Simulation summary

We ran DD-RSH-CAM with spin-orbit coupling on RhScSr$_{3}$O$_{6}$ in R-3c, No. 167 and found that its theoretical minimum direct energy gap less the fundamental gap with the dielectric-dependent range-separated hybrid DD-RSH-CAM is 0.09 eV. We ran DFT (r2SCAN) on Nb$_{2}$TiB in Cmcm, No. 63 (spin-orbit: if heavy) and found that its logarithmic average phonon frequency ω$_{log}$ in r2SCAN, including any spin-orbit correction is 16.6 meV, its intrinsic London penetration depth is 51 nm, its ξ$_{0}$ (clean limit, r2SCAN + any SOC correction) is 24 nm, its r2SCAN Fermi-surface spread of the superconducting gap Δ$_{k}$, including any spin-orbit correction is 32 % and its λ × mean-squared phonon energy from r2SCAN (SOC correction included, if any) is 495 meV². When ferric antimonate in Pbcn, No. 60 is calculated with r2SCAN+U, the maximum on-site magnetic moment is 4.05 Bohr magnetons, the J$_{s}$ is 0.00 T and the energy of the lowest non-ferromagnetic order relative to the ferromagnetic state is -89 meV per magnetic atom. When the (101) surface of HfTa8MoGa2 in Cccm is calculated with DFT (r2SCAN), the surface formation energy is 2.35 J/m2. When Lu2ZrO5 in Cmcm is calculated with r2SCAN, Reuss's bound at 300 K, the bulk modulus (Reuss bound) at room temperature calculated with r²SCAN is 155.1 GPa. When TaHfC$_{2}$ in P4/mmm, No. 123 is calculated with r2SCAN, from the Fermi surface, the average plasma frequency is 6.62 eV. When C-type lutetium disilicate is calculated with r2SCAN, Reuss's bound at 300 K, the bulk modulus (Reuss bound) at room temperature calculated with r²SCAN is 154.3 GPa. When TaNaO$_{2}$ in P6$_{3}$/mmc, No. 194 (temperature: 300) is calculated with DFT (r2SCAN), the κ$_{L}$ along the highest-κ direction at room temperature (r2SCAN, BTE) is 66.06 W/m-K, the isotopically pure average lattice thermal conductivity at room temperature (r2SCAN, BTE) is 46.44 W/m-K, the proportion of heat-carrying phonon scattering due to four-phonon interactions in an r2SCAN BTE calculation at room temperature is 4.7 %, the phonon MFP at 50% of cumulative κ$_{L}$ at room temperature from the Boltzmann transport equation with r2SCAN is 70.6 nm, the phononic thermal conductivity κ$_{ph}$ parallel to the crystallographic a axis at room temperature from the BTE at the r2SCAN level is 66.06 W/m-K and the κ$_{lat}$,b (300 K, BTE, r2SCAN) is 66.06 W/m-K. When In$_{3}$GeO$_{6}$ in Ia-3, No. 206 is calculated with DFT (r2SCAN), the total magnetic moment per atom is 0.00 Bohr magnetons per atom. We ran DFT (r2SCAN) on ScAsS in P3m1, No. 156 and found that its E$_{f}$ is -1.45 eV/atom. When Bi$_{4}$Te in P-3m1, No. 164 is calculated with r2SCAN+rVV10, the E$_{f}$ is -0.05 eV/atom. We ran DFT (r2SCAN) on the (11-3) Y$_{4}$Si$_{3}$H$_{4}$Br$_{4}$F$_{10}$ surface in C2/m, No. 12 (remark: perhaps lowered by a distortion) and found that its surface formation energy is 0.27 J/m2.